Crystal & Space group & Case & Functional & Remark & Result \\
\hline
AlBN2 & Pmc21 & (010) surface, 10.1 Å film & DFT (r2SCAN) & - & surface energy 3.04 J/m2 \\
PdNi & R-3m & (10-10) surface, 4.6 Å film & vdW-DF2 & doubtful: it includes the strain energy of another functional's geometry & surface energy 1.21 J/m2 \\
Sn₂PbSi (tin lead silicide) & P2₁/m & (010) surface, d_slab = 8.9 Å & DFT (r2SCAN) & - & electron work function 4.58 eV \\
In₄Ga₄As₄Bi₃Sb & R3m & - & DFT (PBEsol) & - & formation energy per atom -0.08 eV per atom \\
PbSb2O6-type SrSb2O6 & P-31m & neutral O vacancy, 27-atom cell, from the pure elements & PBEsol+D3 & - & formation enthalpy 3.64 eV \\
SnPb₂SiGe₄ & I-4 & - & DFT (r2SCAN) & - & V/N 28.0 Å3/atom \\
Li3Sb & Fm-3m & neutral Li vacancy (next to 8 Li), 32-atom cell & DFT (PBE) & doubtful: the moment doesn't fit the electron count, so bands are partly filled on this k-mesh & total spin moment per cell 0.736 μ_B; largest local spin magnetic moment μ_spin 0.038 μ_B \\
scandia & R-3c & (0001) surface, d_slab = 4.8 Å & rigid-ion Morse (force field) & - & surface energy 1.83 J/m2 \\